DFT results

formula; case; method; remark; length of the Cl-Ru bond to the substrate [Å]; height z (z = 0 at the top heavy atom of the adsorbate-free surface) [Å]
Ru(0001), with a full layer of H in fcc hollows; Cl atom (bonded to Ru of the surface) of reacted Cl2 (split into 2 × Cl (on Ru)), coverage 0.99 per nm²; r2SCAN+rVV10; other products may be lower; 2.48; 2.6